First-principles data

amorphous Fe–B–C (66 at.% Fe, 28 at.% B and 6 at.% C) was studied in r2SCAN (remark: a learned potential made the glass), where its E equals 181.825 GPa. Within r2SCAN+rVV10, Li2HgCdI6 (space group R3) is found to have a main component Vzz of the EFG tensor at Hg of 48.8 ×10²¹ V/m², an asymmetry parameter η of the Hg EFG tensor of 0.00, a Hg NQCC (absolute value) of 456 MHz and a maximum mercury nuclear quadrupole resonance (NQR) frequency of 228 MHz.